Relaxed structures from a DFT study of Cl on O's site next to N on O's site in Ga2O3 (C2/m); on the O site with 3 Ga at a mean 1.91 Å and the O site with 3 Ga at a mean 1.87 Å

They can include metastable forms, forms that only their symmetry keeps from distorting, and reference structures, such as a clean host or a free molecule. Many lattices were held, and may come from another functional. Learned potentials proposed many of the starting structures, and made any amorphous part.

A supercell with the defect (1 Cl, 68 Ga, 1 N and 100 O atoms, charge +1, net moment 1 μB), relaxed in HSE06:
170
Lattice="-3.3507 -4.5598 -11.2842 -1.3888 -12.1593 5.641 -10.8679 6.0797 -5.6454" pbc="T T T"
Ga -13.514 1.521 -15.271
O -13.058 -4.566 -13.492
O -13.081 -1.518 -13.496
O -13.078 1.513 -13.495
Ga -10.178 -3.062 -12.939
Ga -10.182 -0.03 -12.947
O -9.19 -1.545 -12.651
O -9.186 -4.59 -12.646
Ga -13.418 -6.076 -12.328
Ga -13.412 -3.036 -12.347
Ga -13.417 -0.003 -12.335
O -5.374 -4.568 -11.671
O -11.533 -3.038 -11.657
O -11.522 -0.011 -11.652
O -11.501 -6.083 -11.644
O -7.419 -6.084 -11.04
O -13.582 -7.595 -10.923
O -13.586 -4.567 -10.93
O -7.442 -3.066 -10.917
O -13.578 -1.519 -10.93
Ga -5.513 -6.082 -10.258
Ga -5.541 -3.042 -10.252
Ga -11.674 -10.652 -10.239
Ga -11.744 -7.624 -10.232
Ga -11.737 -4.534 -10.243
Ga -11.684 -1.512 -10.247
Ga -11.691 1.516 -10.247
Ga -8.976 -6.087 -10.123
O -9.829 -7.649 -9.882
O -3.616 -6.081 -9.942
O -9.822 -4.517 -9.948
O -9.771 -1.528 -9.903
O -9.781 1.51 -9.917
Ga -8.755 -9.137 -9.597
Ga -8.767 -3.038 -9.603
Ga -8.789 -0.005 -9.629
O -12.027 -12.168 -9.079
O -12.05 -9.146 -9.078
O -5.837 -7.606 -9.098
O -12.027 -6.069 -9.092
O -5.831 -4.556 -9.1
O -12.047 -3.023 -9.081
O -5.897 -1.53 -9.082
O -12.033 0.004 -9.084
O -11.996 3.049 -9.095
Cl -8.004 -6.065 -8.066
O -8.313 -12.201 -7.853
O -8.315 0.029 -7.86
O -8.31 -9.171 -7.818
O -8.345 -3.013 -7.816
Ga -5.444 -13.684 -7.306
Ga -5.449 -10.649 -7.304
Ga -11.577 -9.163 -7.306
Ga -5.43 -7.614 -7.305
Ga -11.572 -6.053 -7.318
Ga -5.431 -4.546 -7.306
Ga -11.575 -3.009 -7.313
Ga -5.439 -1.514 -7.31
Ga -11.575 0.015 -7.311
Ga -11.552 3.047 -7.319
O -10.557 4.562 -7.051
O -4.455 -12.166 -7.019
O -10.575 -10.678 -7.013
O -4.455 -9.133 -7.009
N -10.543 -7.604 -6.999
O -4.471 -6.08 -7.002
O -10.566 -4.53 -7.037
O -4.449 -3.03 -7.007
O -10.58 -1.499 -7.013
O -10.574 1.526 -7.026
Ga -8.671 -13.708 -6.684
Ga -8.662 -10.713 -6.691
Ga -2.536 -3.041 -6.703
Ga -8.666 -1.46 -6.698
Ga -8.668 1.536 -6.685
Ga -8.681 -7.776 -6.51
Ga -8.733 -4.402 -6.515
O -6.779 -13.698 -6.007
O -6.777 -10.661 -5.994
O -12.916 -9.139 -6.014
O -6.782 -7.63 -5.986
O -12.905 -6.062 -6.018
O -6.781 -4.521 -5.989
O -6.778 -1.51 -6.012
O -6.774 1.525 -6.002
O -8.832 -12.182 -5.279
O -8.814 -6.047 -5.287
O -2.708 -4.562 -5.284
O -2.69 -1.516 -5.301
O -8.831 0.012 -5.288
O -8.825 3.038 -5.28
O -8.819 -9.188 -5.208
O -8.846 -2.989 -5.224
Ga -6.942 -12.171 -4.59
Ga -13.07 -7.599 -4.62
Ga -6.928 -6.07 -4.568
Ga -6.914 -3.024 -4.589
Ga -6.936 0.016 -4.613
Ga -6.943 3.036 -4.587
Ga -6.912 -9.147 -4.55
O -11.117 -7.602 -4.393
O -5.02 -15.2 -4.286
O -5.034 -12.163 -4.271
O -5.018 -9.12 -4.261
O -5.03 -6.083 -4.269
O -11.145 -4.554 -4.293
O -5.021 -3.036 -4.263
O -11.17 -1.507 -4.266
O -5.031 0.003 -4.275
O -11.149 1.514 -4.282
Ga -4.053 -13.681 -3.978
Ga -4.049 -10.647 -3.976
Ga -10.198 -9.139 -3.95
Ga -4.031 -7.599 -3.975
Ga -10.169 -6.074 -3.981
Ga -4.041 -4.564 -3.992
Ga -4.032 -1.512 -4.021
Ga -10.165 0.001 -3.982
Ga -10.168 3.034 -3.988
Ga -10.205 -3.022 -3.94
O -7.296 -1.508 -3.466
O -7.269 -10.657 -3.42
O -7.284 -7.597 -3.432
O -7.268 -4.542 -3.423
O -7.283 1.512 -3.43
O -3.547 -1.524 -2.264
O -3.577 -13.68 -2.214
O -3.579 -10.638 -2.209
O -9.714 -9.108 -2.199
O -3.585 -7.594 -2.201
O -9.711 -6.083 -2.218
O -3.586 -4.569 -2.217
O -9.704 -3.035 -2.19
O -3.578 1.514 -2.223
Ga -6.823 -7.593 -1.656
Ga -6.864 -1.519 -1.713
Ga -6.817 -10.64 -1.648
Ga -6.821 -4.546 -1.643
O -5.833 -12.162 -1.369
O -5.836 -9.115 -1.375
O -5.839 -6.07 -1.366
O -11.957 -4.558 -1.391
O -5.842 -3.011 -1.337
Ga -3.922 -12.158 -1.059
Ga -3.925 -9.117 -1.05
Ga -10.055 -4.568 -1.051
Ga -3.888 -3.042 -1.11
Ga -3.889 -0.009 -1.112
Ga -10.047 -7.593 -1.037
Ga -3.931 -6.08 -1.039
O -2.036 -9.113 -0.366
O -8.16 -7.595 -0.36
O -2.043 -6.07 -0.364
O -8.174 -4.563 -0.363
O -2.025 -3.037 -0.383
O -4.09 -10.636 0.357
O -4.093 -7.598 0.364
O -10.216 -6.082 0.352
O -4.093 -4.54 0.367
Ga -2.201 -10.636 1.036
Ga -2.192 -4.567 1.037
Ga -2.212 -7.596 1.051
O -6.423 -9.121 1.367
O -6.412 -6.081 1.386
Ga -5.431 -10.636 1.644
Ga -5.432 -7.608 1.661
O -2.511 -12.164 2.187
O -2.535 -9.125 2.201
O -2.556 -6.078 2.206
Ga -2.069 -12.159 3.964
